Calculated properties

Formula, Symmetry, Case, Theory, Remark, Result
O_i in a-In-Zn-O (In:Zn = 5:1), -, "where, in charge state 0, a peroxide bond joins an O with 2.11 and 2.17 Å bonds to In and an O with 2.12 and 2.16 Å bonds to In, EF at the conduction band bottom, referenced to half the energy of O2", DD-PBE0, "a learned potential made the glass; not checked against measurements, and a related check on crystals missed; a single hole may be bound too weakly; one site in one model; includes a lasting rearrangement of the glass; a lower form of another sort isn't counted", formation energy at charge -1 0.89 eV
Al4Ca, I4/mmm, "antisite disorder, long-range order parameter 0.00, where 1 is ordered and 0 random", r²SCAN on PBEsol geometries, "the lattice partly rebuilt itself on relaxing; a cell changed shape, which a film might not allow", density of states at the Fermi level 0.40 states/(eV atom); total energy per atom referenced to the perfect lattice 0.138 eV per atom
surface reaction Al(C2H5)3* + ScBr3* ⟶ Al(C2H5)3Br* + ScBr2* on the Al/Sc-terminated Al3Sc(111) slab, -, -, harmonic transition-state theory on RPBE//rev-vdW-DF2, "the saddle is only one stage's, and another may be higher; DFT didn't follow the whole path", "log10 of the forward rate constant in site⁻¹ s⁻¹ at 200 °C and unit coverages -3.2; log10 of the forward rate constant in site⁻¹ s⁻¹ at 300 °C and unit coverages -0.7; log10 of the forward rate constant in site⁻¹ s⁻¹ at 400 °C and unit coverages 1.1; log10 kb (s⁻¹ per site, unit coverages) at 300 °C 5.9"
aqueous [Sn(HO2)(OH)4(H2O)]⁻, -, "octahedral, singlet, ligand bound by 1 O, protonated at O; ligand, in any protonation state: peroxide", ωB97M-V/SMD//B3LYP-D4 with no outer waters, -, q_IAO(Sn) 1.92 e; partial charge of the coordinated HO2 group in the intrinsic atomic orbital basis -0.70 e; IAO charge per coordinated OH group (avg.) -0.59 e; OH2 ligand group charge from intrinsic atomic orbital analysis 0.13 e; IAO charge on the most positive H 0.431 e
NiAl(110) + 13.0 I/nm² (adsorbed on the bare surface), -, "removal of one surface atom as AlI3(g), A = 0.92 nm² per surface cell", r²SCAN+rVV10, "not checked against measurements; a rebuilt layer, which a real surface needn't reach; an upper bound", "E_rem, lowest value among the sites found, any ligands sourced from the surface 0.02 eV"
bare amorphous Al2O3, -, "top Al atom (originally bonded to 3 O) carrying 1 OCH3 (the surface has 1 H on its O atoms), 1.11 nm² cell", r²SCAN+rVV10, one patch of a glass that a learned potential made, Bader charge of the Al atom 2.58 e; combined Bader charge of the ligands -0.86 e; outward displacement Δz of the aluminum atom 0.45 Å; shortest aluminum–surface bond length 1.71 Å; remaining back-bond count of the Al atom to the surface 3
indium- and antimony-doped TiO2 anatase (2 In and 2 Sb in place of titanium in 8 formula units), -, "most stable configuration found, cell and ions fully relaxed, P2221 symmetry, ideal anatase axes (a ≤ b), single-domain response at fixed strain, T = 0 K", DFT (PBEsol), the same calculation in r2SCAN+rVV10 missed its lab check, average static permittivity ⟨εs⟩ 20.3; εs along a 21.6; b-axis static dielectric constant 21.6; c-axis static dielectric constant 17.6
amorphous HfO2 with 6.7 OH per nm², -, "reaction O-H* + HfCpCl3 → O-HfCl3* + CpH (HfCpCl3 = trichloro(cyclopentadienyl)hafnium) at a full inhibitor layer of bis(dimethylamino)dimethylsilane (bound by SiMe2(NMe2)2 + H* → SiC4H12N* + C2H7N; 1.7 per nm²), less one molecule per cell,, 1.19 nm² cell, gas at 10 Pa", transition-state theory on r²SCAN+rVV10, not checked against measurements; a higher saddle may lie on the way; an unconfirmed saddle; includes a rearrangement of the surface; one patch of a glass that a learned potential made; other bonds change too; with estimated vibrations, "log10 of the net rate per site in s⁻¹ at 150 °C, ignoring competing reactions 4.1; log10 of the net rate per site in s⁻¹ at 250 °C, ignoring competing reactions 4.0; log10 of the net rate per site in s⁻¹ at 350 °C, ignoring competing reactions 3.6"
"As_Ru in RuAl(110) (Al/Ru-terminated, site depth 2.1 Å)", -, -, r²SCAN+rVV10 on rescaled rev-vdW-DF2 geometries, the same calculation in rev-vdW-DF2 missed its lab check on pure metals; the slab may have a lower magnetic state, "substitution energy of As for Ru (As referenced to gas-phase AsH3 minus 3/2 H2, Ru to solid Ru) 0.22 eV; impurity segregation energy, E(this site) − E(same site type 4.2 Å deep) -0.44 eV"
amorphous InGaZnO4, -, "O atom (bonded to 2 In and 1 Ga; 2.21 Å from the defect) at an O vacancy holding two H (charge 0; as two H on metals; the missing O was bonded to 3 In and 1 Zn; nearest metals In at 1.8 Å, Zn at 2.0 Å, In at 2.2 Å, In at 2.6 Å and Ga at 3.5 Å)", r2SCAN meta-GGA, such values missed their lab check; a learned potential made the glass; includes a lasting rearrangement of the glass, ¹⁷O quadrupole coupling constant (C_Q) 6.54 MHz; quadrupolar asymmetry 0.07
amorphous In-Ga-Zn-O (In:Ga:Zn = 2:1:2), -, "In atom (with a share of the trapped electrons; neighbours O at 2.12, 2.17, 2.20 and 2.25 Å; nearest metal In at 2.87 Å; 2.12 Å from the defect) at an O vacancy holding one H (charge -1; as H on metal; the missing O was bonded to 3 In; nearest metals In at 2.1 Å, In at 2.1 Å, In at 2.2 Å, Ga at 3.3 Å and In at 3.3 Å)", r²SCAN ΔSCF, "not checked against measurements; a learned potential made the glass; metals trap two of the electrons, and in HSE06 such forms are almost never as stable as charge +1; without the cell's charged background, about 0.2 eV higher per unit of positive charge", In 3d BE shift vs. mean In BE of the defect-free film -0.20 eV
amorphous In-Ga oxide (In:Ga = 3:1), -, "O atom (bonded to 1 In and 2 Ga; 2.88 Å from the defect) at an O vacancy holding two H (charge +2; as one H on metal and a hydroxyl; the missing O was bonded to 2 In and 2 Ga; nearest metals Ga at 2.0 Å, In at 2.2 Å, Ga at 2.2 Å, In at 2.7 Å and Ga at 3.4 Å)", HSE06 on r²SCAN geometries, such values missed their lab check; a learned potential made the glass, ¹⁷O quadrupole coupling constant (C_Q) 5.05 MHz
hafnon (HfSiO4), -, "Si(Hf) center, charge 0, Cs symmetry, local vibrational mode: the 2nd highest of 4, mostly of atoms other than the defect's Si, in a phonon gap", r2SCAN meta-GGA, "its lab check passed, but had no case like this; the structure may be metastable in r2SCAN", vibrational frequency in the harmonic approximation 816 1/cm
two-atom system of uncharged Pd and Pb in free space, -, "pair energy minus the sum of the isolated-atom energies, lowest state found", scalar-relativistic LDA, "not checked against measurements; lacks spin-orbit coupling, which matters here", interaction energy at a separation of 1.2 Å 130.7 eV; interaction energy at a separation of 1.3 Å 84.26 eV; interaction energy at a separation of 1.4 Å 53.76 eV; interaction energy at a separation of 1.5 Å 33.39 eV; interaction energy at a separation of 1.6 Å 19.80 eV; interaction energy at a separation of 1.8 Å 5.115 eV
alpha-quartz SiO2, -, "N(O)–C(O) center, charge +1, C1 symmetry, local vibrational mode: the 2nd highest of 2, in a phonon gap", PBEsol at r²SCAN's lattice, "its lab check passed, but had no case like this; may lie within the host's longitudinal optical band", vibrational frequency in the harmonic approximation 880 1/cm
interstitial B at the coincidence interface of Al3Sc(111) with O-terminated α-quartz SiO2(0001), -, "one solute atom per 0.87 nm², matched at 3:4 surface cells, rotated by 30°, SiO2 strained by 1.7% and 1.7%", DFT (PBEsol), "not checked against measurements; an idealized interface, with no sites tried inside the SiO2; the partner has distorted; a lower structure may exist", interstitial segregation energy from bulk Al3Sc at the lowest-energy segregation site (negative if exothermic) -1.78 eV